[transition-state theory on ωB97M-V//r2SCAN+rVV10] hydroxylated (1̄11) surface of monoclinic HfO₂ with terminal and bridging OH coverages of 2.3 and 2.3 nm⁻², respectively, reaction O-[C3H9Si]* + Ru(EtCp)2 → O-Ru(EtCp)* + [C3H9Si]EtCp (Ru(EtCp)2 = bis(ethylcyclopentadienyl)ruthenium) at a full inhibitor layer of (dimethylamino)trimethylsilane (bound by SiMe3(NMe2) + H* → SiC3H9* + C2H7N; 3.1 per nm²), supercell area 1.31 nm², p_gas = 10 Pa (remark: not checked against measurements; from a constrained structure, not a true saddle; with estimated vibrations): log10 of the probability of reaction per gas-surface collision at 250 °C = -57.3
[transition-state theory on optB88-vdW//r2SCAN+rVV10] OCH₃-terminated α-cristobalite SiO₂(101) (4.9 OCH₃/nm²), reaction HfCl4 → HfCl3* + Cl* (opening one of the surface's Si-O bonds), supercell area 1.63 nm², p_gas = 10 Pa (remark: r2SCAN+rVV10 missed its lab check on sticking probabilities; a higher saddle may lie on the way; with estimated vibrations): log10 of the forward rate constant from the adsorbed state (s⁻¹) at 250 °C = -5.3
[transition-state theory on r2SCAN+rVV10] bare Ru(0001), reaction RuO4 → RuO4* (between the inhibitors) at a full inhibitor layer of 1-octanethiol (bound by OctSH → C8H17S* + ½ H2; 5.7 per nm²), 1.57 nm² cell, gas at 10 Pa (remark: not checked against measurements; from a constrained structure, not a true saddle; the adsorbed precursor is ionized, so this holds only at about one per cell; the inhibitors move aside, over an unknown barrier; the top may be a constrained point on the way into the layer; with estimated vibrations): log10 of the net rate per site in s⁻¹ at 150 °C, ignoring competing reactions = 1.3, log10 of the net rate per site in s⁻¹ at 250 °C, ignoring competing reactions = 1.2, log10 of the net rate per site in s⁻¹ at 350 °C, ignoring competing reactions = 1.1
[rev-vdW-DF2//r2SCAN+rVV10] clean TiN(100), reaction CH3O3S* → CH3O2S* + O* at a full inhibitor layer of methanesulfonic acid (bound by MeSO3H → CH3SO3* + ½ H2; 5.6 per nm²), simulation cell cross-section 1.78 nm² (remark: r2SCAN+rVV10 missed its lab check on layers' densities and losses): activation barrier = 1.81 eV
[rev-vdW-DF2//r2SCAN+rVV10] W(110) (clean surface), Mo(C6H6)2 adsorbed on a full inhibitor layer of aniline (bound by aniline → C6H6N* + ½ H2; 2.7 per nm²), simulation cell cross-section 1.48 nm² (remark: not checked against measurements; a structure isn't fully relaxed): adsorption energy for molecular (undissociated) adsorption, negative if favorable = -0.67 eV
[transition-state theory on optB88-vdW//r2SCAN+rVV10] bare Cu(110), reaction [C4H9S]* + HfCl4 → Cl* + [C4H9S]HfCl3 at a full inhibitor layer of butanethiol (bound by BuSH → C4H9S* + ½ H2; 5.6 per nm²), 1.08 nm² cell, gas at 10 Pa (remark: not checked against measurements; from a constrained structure, not a true saddle; the top may be a constrained point on the way into the layer; with estimated vibrations): log10 of the net rate per site in s⁻¹ at 150 °C, ignoring competing reactions = -19.2, log10 of the net rate per site in s⁻¹ at 250 °C, ignoring competing reactions = -15.7, log10 of the net rate per site in s⁻¹ at 350 °C, ignoring competing reactions = -13.2